Calculated properties

reaction Ru(cymene)(tmm)* + O* → Ru(cyclo[C(C(CH3)2)CHCHC(CH3)CHCH])(tmm)* + OH* on Ru(0001) precovered with 7.5 O per nm², 1.59 nm² cell, cymene: p-cymene, tmm: trimethylenemethane by harmonic transition-state theory on rev-vdW-DF2 (remark: this method missed its lab check on clean surfaces' barriers; may be too fast, as any rise to the separated fragments isn't counted) => log10(kf/s⁻¹) at 200 °C, per site at unit coverages 1.0, log10(kf/s⁻¹) at 300 °C, per site at unit coverages 3.2, log10(kf/s⁻¹) at 400 °C, per site at unit coverages 4.8
reaction AlH(Cp)* → Al(Cp)* + H* on Al/Ir-terminated IrAl(110) by harmonic transition-state theory on RPBE//rev-vdW-DF2 (remark: an adsorbate's ring lies on the surface, and has nearly left its metal; DFT didn't follow the whole path) => log10(k1/s⁻¹), forward step, T = 200 °C 5.9, log10(k1/s⁻¹), forward step, T = 300 °C 7.1, log10(k1/s⁻¹), forward step, T = 400 °C 8.0
the reaction Al(CH3)3* → Al(CH3)2* + CH3* on Rh(211) precovered with 7.5 CH3 per nm², 1.07 nm² cell by harmonic transition-state theory on RPBE//rev-vdW-DF2 (remark: an adsorbed state may be short-lived; it may split as it lands; the layer rearranges into a higher form than its reference, and a lower one may exist; may be too fast, as any rise to the separated fragments isn't counted; the reactant is unbound in this method, so this means little) => log10(k1/s⁻¹), forward step, T = 200 °C -18.9, log10(k1/s⁻¹), forward step, T = 300 °C -13.9, log10(k1/s⁻¹), forward step, T = 400 °C -10.5
the reaction H2O* → OH* + H* on Mo(321) precovered with 7.2 Br per nm², 1.11 nm² cell by harmonic transition-state theory on optB88-vdW//rev-vdW-DF2 (remark: the same calculation in rev-vdW-DF2 missed its lab check on clean surfaces' barriers) => log10(k1/s⁻¹), forward step, T = 200 °C 8.3, log10(k1/s⁻¹), forward step, T = 300 °C 9.1, log10(k1/s⁻¹), forward step, T = 400 °C 9.6, base-10 logarithm of the per-site reverse rate constant in s⁻¹ at 300 °C and unit coverages -1.8
the reaction AlCl2* + NiCl2* → AlCl3* + NiCl* on Al-terminated Ni2Al3(10-11) by harmonic transition-state theory on rev-vdW-DF2 (remark: this method missed its lab check on barriers; the path may rise further; only an estimate, as no saddle converged) => log10(kf/s⁻¹) at 200 °C, per site at unit coverages 6.9, log10(kf/s⁻¹) at 300 °C, per site at unit coverages 7.9, log10(kf/s⁻¹) at 400 °C, per site at unit coverages 8.5, base-10 logarithm of the per-site reverse rate constant in s⁻¹ at 300 °C and unit coverages 5.3
surface Al–CH3CH(CH2)CH3 bond scission, Al(CH3CH(CH2)CH3)3F* → Al(CH3CH(CH2)CH3)2F* + CH3CH(CH2)CH3*, on the Al-terminated (110) surface of D023 ZrAl3 by harmonic transition-state theory on r2SCAN+rVV10//rev-vdW-DF2 (remark: the same calculation in rev-vdW-DF2 missed its lab check on barriers) => log10(k1/s⁻¹), forward step, T = 200 °C 5.1, log10(k1/s⁻¹), forward step, T = 300 °C 6.5, log10(k1/s⁻¹), forward step, T = 400 °C 7.4, base-10 logarithm of the per-site reverse rate constant in s⁻¹ at 300 °C and unit coverages 3.1
reaction W(CH3)* → W* + CH3* on Si-terminated tetragonal WSi2(112) precovered with 4.8 CH per nm², cell cross-section 1.24 nm^2 by harmonic transition-state theory on optB88-vdW//rev-vdW-DF2 (remark: the same calculation in rev-vdW-DF2 missed its lab check on clean surfaces' barriers; the surface itself rearranges; only an estimate, as no saddle converged) => log10(k1/s⁻¹), forward step, T = 200 °C -2.8, log10(k1/s⁻¹), forward step, T = 300 °C -0.3, log10(k1/s⁻¹), forward step, T = 400 °C 1.5
SiHCH3_ads → CH3_ads + SiH_ads on ScSi(010) (Sc/Si-term., c < a < b) by harmonic transition-state theory on rev-vdW-DF2 (remark: this method missed its lab check on barriers) => log10(k1/s⁻¹), forward step, T = 200 °C 8.1, log10(k1/s⁻¹), forward step, T = 300 °C 9.0, log10(k1/s⁻¹), forward step, T = 400 °C 9.7, base-10 logarithm of the per-site reverse rate constant in s⁻¹ at 300 °C and unit coverages 5.3
reaction HN(CH3)2* → N(CH3)2* + H* on Al-terminated γ-TiAl(110) precovered with 17.5 Al per nm², cell cross-section 1.37 nm^2 by harmonic transition-state theory on rev-vdW-DF2 (remark: this method missed its lab check on clean surfaces' barriers) => log10(k1/s⁻¹), forward step, T = 200 °C 6.7, log10(k1/s⁻¹), forward step, T = 300 °C 7.8, log10(k1/s⁻¹), forward step, T = 400 °C 8.7, base-10 logarithm of the per-site reverse rate constant in s⁻¹ at 300 °C and unit coverages 3.6, base-10 logarithm of the reactive sticking coefficient at 300 °C -0.3
SiClF(ads) → SiCl(ads) + F(ads) on clean Si-terminated ZrSi2(021), axes c < a < b by harmonic transition-state theory on rev-vdW-DF2 (remark: this method missed its lab check on barriers) => log10(k1/s⁻¹), forward step, T = 200 °C 6.7, log10(k1/s⁻¹), forward step, T = 300 °C 7.7, log10(k1/s⁻¹), forward step, T = 400 °C 8.5, base-10 logarithm of the per-site reverse rate constant in s⁻¹ at 300 °C and unit coverages 4.8
dissociation RuF5* → RuF4* + F* on the mixed Ru/Si-terminated RuSi(110) surface (CsCl structure) precovered with 3.1 N(CH3)2 per nm², cell cross-section 0.97 nm^2 by harmonic transition-state theory on RPBE//rev-vdW-DF2 (remark: an adsorbed state may be short-lived; the saddle has no imaginary mode on a rigid slab; may be too fast, as any rise to the separated fragments isn't counted) => log10(k1/s⁻¹), forward step, T = 200 °C 9.5, log10(k1/s⁻¹), forward step, T = 300 °C 10.1, log10(k1/s⁻¹), forward step, T = 400 °C 10.5
the reaction SiHCl3* → SiHCl2* + Cl* on Si-terminated CoSi2(111) precovered with 1.8 PF3 per nm², 1.12 nm² cell by harmonic transition-state theory on optB88-vdW//rev-vdW-DF2 (remark: the same calculation in rev-vdW-DF2 missed its lab check on clean surfaces' barriers) => log10(k1/s⁻¹), forward step, T = 200 °C -0.8, log10(k1/s⁻¹), forward step, T = 300 °C 1.5, log10(k1/s⁻¹), forward step, T = 400 °C 3.1, base-10 logarithm of the per-site reverse rate constant in s⁻¹ at 300 °C and unit coverages -2.3, log10 of the reactive sticking coefficient at 300 °C, neglecting site blocking by the layer -9.2
reaction Hf(HCl)(NH2)CpCl* → Hf(NH2)CpCl* + HCl* on Hf/N-terminated HfN(100) by harmonic transition-state theory on RPBE//rev-vdW-DF2 (remark: a reactant or product has no intact minimum) => log10(k1/s⁻¹), forward step, T = 200 °C 12.6, log10(k1/s⁻¹), forward step, T = 300 °C 12.6, log10(k1/s⁻¹), forward step, T = 400 °C 12.5
CCCHCO* → CCHCC* + O* on Ir(100) by harmonic transition-state theory on rev-vdW-DF2 (remark: this method missed its lab check on barriers) => log10(k1/s⁻¹), forward step, T = 200 °C 0.0, log10(k1/s⁻¹), forward step, T = 300 °C 2.1, log10(k1/s⁻¹), forward step, T = 400 °C 3.6, base-10 logarithm of the per-site reverse rate constant in s⁻¹ at 300 °C and unit coverages 4.5
*CH2CCH2 → *CH2CCH + *H on NiAl(100) (Al-terminated) by harmonic transition-state theory on rev-vdW-DF2 (remark: this method missed its lab check on barriers) => log10(k1/s⁻¹), forward step, T = 200 °C 3.6, log10(k1/s⁻¹), forward step, T = 300 °C 5.3, log10(k1/s⁻¹), forward step, T = 400 °C 6.5, base-10 logarithm of the per-site reverse rate constant in s⁻¹ at 300 °C and unit coverages 2.7, base-10 logarithm of the reactive sticking coefficient at 300 °C 0.0
TiSi2(131) surface step CH3CH(CH3)O(ad) → CH3CH(CH2)O(ad) + H(ad) (Strukturbericht C54, Si/Ti-terminated, cell edges a < b < c) by harmonic transition-state theory on rev-vdW-DF2 (remark: this method missed its lab check on barriers) => log10(k1/s⁻¹), forward step, T = 200 °C -0.4, log10(k1/s⁻¹), forward step, T = 300 °C 1.7, log10(k1/s⁻¹), forward step, T = 400 °C 3.2, base-10 logarithm of the per-site reverse rate constant in s⁻¹ at 300 °C and unit coverages 3.3
surface reaction AlH(CH3)2* → Al(CH3)2* + H* on aluminum-terminated Al3Ta(110) precovered with 8.6 CH3/nm², cell cross-section 1.4 nm^2 by harmonic transition-state theory on optB88-vdW//rev-vdW-DF2 (remark: the same calculation in rev-vdW-DF2 missed its lab check on clean surfaces' barriers; an adsorbed state may be short-lived; the layer has a lower arrangement that the search missed; the layer rearranges into a higher form than its reference, and a lower one may exist) => log10(k1/s⁻¹), forward step, T = 200 °C -7.2, log10(k1/s⁻¹), forward step, T = 300 °C -4.2, log10(k1/s⁻¹), forward step, T = 400 °C -2.0
the reaction Si3H8* → SiH3SiH2* + SiH3* on Si-terminated NiSi2(111) precovered with 7.8 CO per nm², 1.15 nm² cell by harmonic transition-state theory on r2SCAN+rVV10//rev-vdW-DF2 (remark: the same calculation in rev-vdW-DF2 missed its lab check on clean surfaces' barriers; the surface itself rearranges; the layer rearranges into a lower form than its reference; an adsorbed state may be short-lived; the layer has a lower arrangement that the search missed; counts from the reactant's rearranged layer; the top may be too high, as its layer is in a higher form than the reactant's; the layer is metastable; only an estimate, as no saddle converged) => log10(k1/s⁻¹), forward step, T = 200 °C -5.4, log10(k1/s⁻¹), forward step, T = 300 °C -2.5, log10(k1/s⁻¹), forward step, T = 400 °C -0.4
reaction Ni(CH2CHCH2)(Cp)* → Ni(CH2CCH2)(Cp)* + H* on Ni-terminated δ-Ni2Si(100) (axes b < a < c) precovered with 1.9 CH2CHCH2 per nm², cell cross-section 1.05 nm^2 by harmonic transition-state theory on optB88-vdW//rev-vdW-DF2 (remark: the same calculation in rev-vdW-DF2 missed its lab check on clean surfaces' barriers; the layer rearranges into a higher form than its reference, and a lower one may exist; an adsorbate's ring lies on the surface, and has nearly left its metal; close to its periodic image, so may depend on the cell's size; DFT didn't follow the whole path; may be too fast, as any rise to the separated fragments isn't counted) => log10(k1/s⁻¹), forward step, T = 200 °C 1.3, log10(k1/s⁻¹), forward step, T = 300 °C 3.4, log10(k1/s⁻¹), forward step, T = 400 °C 4.8
WO(C2H5)Cl3* + H* → WOCl3* + C2H6* on W(110) by harmonic transition-state theory on optB88-vdW//rev-vdW-DF2 (remark: the same calculation in rev-vdW-DF2 missed its lab check on barriers; a lower path, on which other bonds change too, may exist; the barrier may be far too high, as the path may not begin at the reactant's lowest pose) => log10(kf/s⁻¹) at 200 °C, per site at unit coverages -1.3, log10(kf/s⁻¹) at 300 °C, per site at unit coverages 1.2, log10(kf/s⁻¹) at 400 °C, per site at unit coverages 3.0, base-10 logarithm of the per-site reverse rate constant in s⁻¹ at 300 °C and unit coverages -2.5
the reaction Cu(CH3CH(CH2)CH3)* + H* → Cu* + CH3CH(CH3)CH3* on Al/Cu-terminated θ-CuAl2(101) by harmonic transition-state theory on optB88-vdW//rev-vdW-DF2 (remark: the same calculation in rev-vdW-DF2 missed its lab check on barriers; a bond is so stretched that an adsorbate may be little more than its pieces; the barrier may be far too high, as the path may not begin at the reactant's lowest pose; the path may not begin at the reactant's pose) => log10(kf/s⁻¹) at 200 °C, per site at unit coverages 2.4, log10(kf/s⁻¹) at 300 °C, per site at unit coverages 4.3, log10(kf/s⁻¹) at 400 °C, per site at unit coverages 5.7
Co(cyclo-C(CHCH3)CHCHCHCH)* → Co* + cyclo-C(CHCH3)CHCHCHCH* on Co(0001) by harmonic transition-state theory on rev-vdW-DF2 (remark: this method missed its lab check on barriers; an adsorbate's ring lies on the surface, and has nearly left its metal) => log10(k1/s⁻¹), forward step, T = 200 °C 10.2, log10(k1/s⁻¹), forward step, T = 300 °C 10.6, log10(k1/s⁻¹), forward step, T = 400 °C 10.9
Al(acac)* → Al* + acac* on the Pt(111) surface, acac: acetylacetonate by harmonic transition-state theory on r2SCAN+rVV10//rev-vdW-DF2 (remark: the same calculation in rev-vdW-DF2 missed its lab check on barriers) => log10(k1/s⁻¹), forward step, T = 200 °C -13.0, log10(k1/s⁻¹), forward step, T = 300 °C -8.5, log10(k1/s⁻¹), forward step, T = 400 °C -5.4, base-10 logarithm of the per-site reverse rate constant in s⁻¹ at 300 °C and unit coverages 10.5
the reaction CH3* → CH2* + H* on Si-terminated IrSi(011) (axes b < a < c) precovered with 8.9 CH3 per nm², 1.57 nm² cell by harmonic transition-state theory on rev-vdW-DF2 (remark: this method missed its lab check on clean surfaces' barriers; the layer has a lower arrangement that the search missed) => log10(k1/s⁻¹), forward step, T = 200 °C 9.3, log10(k1/s⁻¹), forward step, T = 300 °C 9.9, log10(k1/s⁻¹), forward step, T = 400 °C 10.4, base-10 logarithm of the per-site reverse rate constant in s⁻¹ at 300 °C and unit coverages 4.4
adsorbed SiH3CH3 → adsorbed SiH2CH3 + adsorbed H on Ni/Si-terminated NiSi(111) bearing 1.9 acac ligands per nm², 1.54 nm² cell, acac: acetylacetonate by harmonic transition-state theory on optB88-vdW//rev-vdW-DF2 (remark: the same calculation in rev-vdW-DF2 missed its lab check on clean surfaces' barriers) => log10(k1/s⁻¹), forward step, T = 200 °C 9.0, log10(k1/s⁻¹), forward step, T = 300 °C 9.5, log10(k1/s⁻¹), forward step, T = 400 °C 9.8, base-10 logarithm of the per-site reverse rate constant in s⁻¹ at 300 °C and unit coverages 2.8, log10 of the reactive sticking coefficient at 300 °C, neglecting site blocking by the layer -1.7
reaction SiH3CH3* → CH3* + SiH3* on Si-terminated PtSi(011) (axes b < a < c) precovered with 6.3 Cl per nm², cell cross-section 1.58 nm^2 by harmonic transition-state theory on optB88-vdW//rev-vdW-DF2 (remark: the same calculation in rev-vdW-DF2 missed its lab check on clean surfaces' barriers; the surface itself rearranges; only an estimate, as no saddle converged) => log10(k1/s⁻¹), forward step, T = 200 °C -13.0, log10(k1/s⁻¹), forward step, T = 300 °C -9.0, log10(k1/s⁻¹), forward step, T = 400 °C -6.1, base-10 logarithm of the per-site reverse rate constant in s⁻¹ at 300 °C and unit coverages -3.7
the reaction CoH(PF3)4* → Co(PF3)4* + H* on Co/Si-terminated CoSi(100) precovered with 2.6 PF3 per nm², 1.56 nm² cell by harmonic transition-state theory on r2SCAN+rVV10//rev-vdW-DF2 (remark: the same calculation in rev-vdW-DF2 missed its lab check on clean surfaces' barriers; the energy of spin polarization is rev-vdW-DF2's; the slab's lower magnetic state isn't used; may be too fast, as any rise to the separated fragments isn't counted) => log10(k1/s⁻¹), forward step, T = 200 °C 6.2, log10(k1/s⁻¹), forward step, T = 300 °C 7.4, log10(k1/s⁻¹), forward step, T = 400 °C 8.3
reaction HF* → F* + H* on Al/Cu-terminated η2-CuAl(001) (axes b < c < a) by harmonic transition-state theory on RPBE//rev-vdW-DF2 => log10(k1/s⁻¹), forward step, T = 200 °C 12.7, log10(k1/s⁻¹), forward step, T = 300 °C 12.7, log10(k1/s⁻¹), forward step, T = 400 °C 12.7, base-10 logarithm of the per-site reverse rate constant in s⁻¹ at 300 °C and unit coverages -2.5, base-10 logarithm of the reactive sticking coefficient at 300 °C -1.0
Cl loss from adsorbed AlCl3 to give AlCl2* and Cl* on the Al/Sc termination of Al3Sc(111) after preadsorption of 5.2 I atoms nm⁻², cell cross-section 1.16 nm^2 by harmonic transition-state theory on r2SCAN+rVV10//rev-vdW-DF2 (remark: the same calculation in rev-vdW-DF2 missed its lab check on clean surfaces' barriers; the saddle has no imaginary mode on a rigid slab; the layer rearranges into a higher form than its reference, and a lower one may exist; may be too fast, as any rise to the separated fragments isn't counted) => log10(k1/s⁻¹), forward step, T = 200 °C 8.2, log10(k1/s⁻¹), forward step, T = 300 °C 9.0, log10(k1/s⁻¹), forward step, T = 400 °C 9.5